Simulation summary

amorphous-phase InGaZnO4, O atom (bonded to 1 In and 2 Zn at 1.90 to 2.05 Å), sample 3, generated by quenching, no defect introduced by LAK on r²SCAN geometries (remark: such values missed their lab check; a learned potential made the glass) → ¹⁷O quadrupolar coupling constant C_Q 4.77 MHz